{"compound": "Tl2MnBr2Cl2", "space_group": "C2/m, No. 12", "method": "r²SCAN+U+rVV10", "occupied Br 4p band centre relative to the VBM [eV]": -2.04, "3p orbital population per Cl atom (occupied states)": 5.5, "occupied Cl 3p band centre relative to the VBM [eV]": -2.33}
{"compound": "Cu2SnTe2", "space_group": "C2/c", "method": "r²SCAN+rVV10", "occupied Te 5s band centre relative to the VBM [eV]": -11.96, "5p orbital population per Te atom (occupied states)": 4.5, "occupied Te 5p band centre relative to the VBM [eV]": -3.55}
{"compound": "KCdPuCl6", "space_group": "P-31c", "method": "r²SCAN+U", "occupied Pu 5f band centre relative to the VBM [eV]": -0.56, "3p orbital population per Cl atom (occupied states)": 5.5, "occupied Cl 3p band centre relative to the VBM [eV]": -2.66}
{"compound": "NiGa2S4", "space_group": "P-3m1, No. 164", "method": "r²SCAN+rVV10", "occupied S 3p band centre relative to the VBM [eV]": -3.99}
{"compound": "YCu3Te3", "space_group": "Pnnm, No. 58", "method": "r²SCAN", "occupied Te 5p band centre relative to the VBM [eV]": -3.62}
{"compound": "CeAgCl5", "space_group": "C2/c", "method": "r²SCAN+rVV10", "occupied Cl 3p band centre relative to the VBM [eV]": -2.18}
{"compound": "Pb3SBr4", "space_group": "P21/m, No. 11", "method": "r²SCAN+rVV10", "occupied Br 4p band centre relative to the VBM [eV]": -2.27}
{"compound": "CuGa2AsTe2", "space_group": "I-4m2, No. 119", "method": "r²SCAN+rVV10", "occupied Te 5p band centre relative to the VBM [eV]": -3.46}
{"compound": "Gd3CuGeS7", "space_group": "P63, No. 173", "method": "r²SCAN", "occupied Ge 4s band centre relative to the VBM [eV]": -10.36, "4p orbital population per Ge atom (occupied states)": 2.2, "3p orbital population per S atom (occupied states)": 4.7, "occupied S 3p band centre relative to the VBM [eV]": -2.69}
{"compound": "Eu2I3Br", "space_group": "P3m1", "method": "r²SCAN+rVV10", "occupied Br 4p band centre relative to the VBM [eV]": -4.82}
{"compound": "K6AlTe4Cl", "space_group": "P63mc, No. 186", "method": "r²SCAN+rVV10", "occupied Te 5p band centre relative to the VBM [eV]": -0.83, "3p orbital population per Cl atom (occupied states)": 5.8, "occupied Cl 3p band centre relative to the VBM [eV]": -2.58}
{"compound": "Cs2NbI4Cl2", "space_group": "I4/mmm, No. 139", "method": "r²SCAN+rVV10", "occupied Cl 3p band centre relative to the VBM [eV]": -3.82}
{"compound": "Cs2SnPoSe2", "space_group": "C2/m, No. 12", "method": "r²SCAN+rVV10", "occupied Po 6p band centre relative to the VBM [eV]": -0.94, "4p orbital population per Se atom (occupied states)": 4.8, "occupied Se 4p band centre relative to the VBM [eV]": -1.82}
{"compound": "K3In4Br8", "space_group": "C2/m, No. 12", "method": "r²SCAN+rVV10", "occupied Br 4p band centre relative to the VBM [eV]": -3.28}
{"compound": "Rb2NaAmCl6", "space_group": "C2/m, No. 12", "method": "r²SCAN+rVV10", "occupied Cl 3p band centre relative to the VBM [eV]": -2.54}
{"compound": "CdSb2Se4", "space_group": "C2/m, No. 12", "method": "r²SCAN+rVV10", "occupied Se 4p band centre relative to the VBM [eV]": -2.77}
{"compound": "HgSnCl4", "space_group": "C2/c, No. 15", "method": "r²SCAN+rVV10", "occupied Cl 3p band centre relative to the VBM [eV]": -2.31}
{"compound": "Na4Sc3CrTe8", "space_group": "R-3m, No. 166", "method": "r²SCAN+rVV10", "occupied Te 5p band centre relative to the VBM [eV]": -2.37}
{"compound": "K3Na2InBr6", "space_group": "C2/m, No. 12", "method": "r²SCAN+rVV10", "occupied Br 4p band centre relative to the VBM [eV]": -2.22}
{"compound": "ScInTe3", "space_group": "Cmc21", "method": "r²SCAN+rVV10", "occupied Te 5s band centre relative to the VBM [eV]": -10.86, "5p orbital population per Te atom (occupied states)": 4.5, "occupied Te 5p band centre relative to the VBM [eV]": -2.29}
{"compound": "TlAgMgCl6", "space_group": "P-31c, No. 163", "method": "r²SCAN+rVV10", "occupied Cl 3p band centre relative to the VBM [eV]": -2.43}
{"compound": "AuGaSe2", "space_group": "I-42m", "method": "r²SCAN+rVV10", "occupied Se 4p band centre relative to the VBM [eV]": -2.78}
{"compound": "CsMoH2Br8", "space_group": "P-1, No. 2", "method": "r²SCAN+U+rVV10", "occupied Br 4p band centre relative to the VBM [eV]": -1.67}
{"compound": "Rb3LaSb2Te6", "space_group": "C2/m, No. 12", "method": "r²SCAN+rVV10", "occupied Sb 5s band centre relative to the VBM [eV]": -8.13, "5p orbital population per Sb atom (occupied states)": 2.6, "5s orbital population per Te atom (occupied states)": 1.8, "occupied Te 5s band centre relative to the VBM [eV]": -10.10, "5p orbital population per Te atom (occupied states)": 4.7, "occupied Te 5p band centre relative to the VBM [eV]": -1.48}
{"compound": "Rb2LiGeBr5", "space_group": "Cmc21, No. 36", "method": "r²SCAN+rVV10", "occupied Br 4p band centre relative to the VBM [eV]": -1.64}
{"compound": "CsRbB2Cl8", "space_group": "P-3", "method": "r²SCAN+rVV10", "occupied Cl 3p band centre relative to the VBM [eV]": -1.47}
{"compound": "Rb2PbSeS2", "space_group": "P-1", "method": "r²SCAN+rVV10", "occupied Se 4p band centre relative to the VBM [eV]": -0.72, "3p orbital population per S atom (occupied states)": 4.8, "occupied S 3p band centre relative to the VBM [eV]": -1.26}
{"compound": "K2Pb2TeSe2", "space_group": "C2/m, No. 12", "method": "r²SCAN+rVV10", "occupied Te 5s band centre relative to the VBM [eV]": -9.81, "5p orbital population per Te atom (occupied states)": 4.9, "occupied Te 5p band centre relative to the VBM [eV]": -1.05, "4p orbital population per Se atom (occupied states)": 4.8, "occupied Se 4p band centre relative to the VBM [eV]": -2.20}
{"compound": "Na3Ba2YbBiSb2", "space_group": "Amm2, No. 38", "method": "r²SCAN+rVV10", "occupied Bi 6s band centre relative to the VBM [eV]": -10.78, "6p orbital population per Bi atom (occupied states)": 4.6, "occupied Bi 6p band centre relative to the VBM [eV]": -2.19, "5s orbital population per Sb atom (occupied states)": 1.7, "occupied Sb 5s band centre relative to the VBM [eV]": -9.02, "5p orbital population per Sb atom (occupied states)": 4.6}
{"compound": "K2NaTlCl6", "space_group": "P21/c", "method": "r²SCAN+rVV10", "occupied Cl 3p band centre relative to the VBM [eV]": -0.81}
{"compound": "Rb2CaUSe4", "space_group": "P2/m, No. 10", "method": "r²SCAN+rVV10", "occupied Se 4p band centre relative to the VBM [eV]": -2.37}
{"compound": "Ag4HgSi2S7", "space_group": "Cc, No. 9", "method": "r²SCAN", "occupied S 3p band centre relative to the VBM [eV]": -3.26}